Simulation summary

When Li3MoO5 [R-3m] is calculated with r²SCAN+rVV10, the net spin moment is 0.0 μB per atom.
We ran r²SCAN+rVV10 on Sn2GeO6 [Pbcn] and found that its net spin moment is 0.0 μB per atom.
When Ni3MoO6 [P-1] is calculated with r²SCAN+U (remark: the magnetic order is undecided), the net spin moment is 0.0 μB per atom.
We ran r2SCAN on ScNi4S2 [P4_2/mnm] and found that its net spin moment is 0.0 μB per atom.
We ran r²SCAN+U+rVV10 on CoSnO4 [P2/m] and found that its net spin moment is 0.0 μB per atom.
When B-Nb2O5 is calculated with r2SCAN, the net spin moment is 0.0 μB per atom.
We ran r²SCAN+rVV10 on In2GeS5 [P6_3/mmc] and found that its net spin moment is 0.0 μB per atom.
When ordered Ba0.4Ca0.6O [I4/mmm] is calculated with r2SCAN, the net spin moment is 0.0 μB per atom.